## zinc blende Ge0.5Si0.5, selenium on the germanium site
HSE06 results
(+2/+1) CTL above the VBM: 0.42 eV
(+2/+1) CTL below the CBM: 0.68 eV
(+1/0) CTL above the VBM: 0.78 eV
(+1/0) CTL below the CBM: 0.31 eV